r2SCAN+rVV10 gives a neutral Sb atom on N's site in adsorbate-free GaN(112̄0) (A = 1.14 nm² per surface cell) (remark: includes a rearrangement of the surface) a mean length of the Sb atom's bonds to the host (in the second atomic layer) of 2.71 Å and a mean length of the Sb atom's bonds to the host (in the third atomic layer) of 2.56 Å.